## orthorhombic HgO, As at the Hg position, 1/16 substitution
r2SCAN+rVV10 results
remark: doubtful
lattice constant b: 5.277 Å

## In4MgCa3 (No. 123), (1 1 0)-oriented surface, 5.3 Å thin film
r2SCAN results
remark: doubtful: the cells may differ in a second way, such as a distortion that only some of them made, so their differences needn't come from the stated change
density of states within about 0.2 eV of the Fermi level: 0.452 states/eV per atom

## RuMnCaSi2 (No. 119), (1 0 0)-oriented surface, 4.0 Å thin film
HSE06 results
remark: doubtful: it includes the strain energy of another functional's geometry
surface energy: 1.45 J/m2

## SbAsTe3 (Pnma), sheet, 1 layer
r2SCAN+D3(BJ) results
formation energy: 0.05 eV/atom

## rutile SnO2 (No. 136)
HSE06 results
calculated widest gap near the Fermi level: 2.930 eV
calculated gap between filled and empty levels: 2.930 eV
lab value: band gap = 3.7 eV (rutile, 0 K)

## Pd3RhTe6 (No. 146), Fe at the Pd position (site 2 of 3), 1/12 substitution
PBEsol results
remark: doubtful
density of states within about 0.4 eV of the Fermi level: 0.527 states/eV per atom

## Pd7V5 (No. 12), neutral vacant vanadium site (next to 8 Pd and 4 V), supercell size: 36 atoms, chemical potential limit: V-rich
PBEsol results
formation energy: 1.88 eV

## CuPt7 (No. 225), Hf at the Cu position, 1/4 substitution
r2SCAN results
lattice constant a: 7.841 Å
mean distance from the doped site to its 12 nearest neighbours: 2.796 Å
change in volume per atom: 1.389 %

## InZnPd2 (No. 123), neutral vacant Zn site, 32-atom simulation cell, with respect to the elemental phases
PET-OMAD-S (machine-learned potential) results
formation energy: 1.62 eV

## Mo3VNb (No. 15)
PBEsol results
density of states within about 0.4 eV of the Fermi level: 0.609 states/eV per atom

## In2ZnRh2 (No. 127), (1 0 0)-oriented surface, 6.5 Å thin film
r2SCAN results
mean distance to the nearest neighbour: 2.579 Å
distance between the film's outermost nuclei: 5.335 Å
shortest distance between two atoms: 2.492 Å

## MoCrF6 (No. 148), neutral vacant Mo site, 32-atom simulation cell
HSE06 results
calculated gap between filled and empty levels: 0.733 eV
net spin moment of the cell: 18 μB
largest spin moment on one atom: 2.255 μB

## Cs4Fe2O5 (C2/c), Mg substituting for Fe, 1 in 8
r2SCAN+rVV10 results
remark: not the ground state
net spin moment of the cell: 34 μB
largest spin moment on one atom: 3.731 μB

## Nb5AsTe2 (No. 6), large pair separation
LDA results
density of states within about 0.4 eV of the Fermi level: 0.693 states/eV per atom

## RuCr2 (No. 227)
TASK results
density of states within about 0.4 eV of the Fermi level: 0.752 states/eV per atom

## SnPd8As2 (No. 2)
rev-vdW-DF2 results
remark: doubtful: it includes the strain energy of another functional's geometry
formation energy: -0.40 eV/atom